Calculated properties

NbMoS4, sheet, +1% biaxial strain in its plane by PBEsol → density of states within about 0.2 eV of the Fermi level 0.501 states/eV per atom, energy relative to the unstrained cell 2.659 meV/atom, mean in-plane stress, positive in tension 1.532 N/m
β1-Cu3Al (Fm-3m), +1% uniaxial strain along [111], other dimensions held by LDA → density of states within about 0.2 eV of the Fermi level 0.259 states/eV per atom, mean Fermi velocity 11.96 10⁵ m/s, energy relative to the unstrained cell 1.035 meV/atom, uniaxial stress, positive in tension 3.182 GPa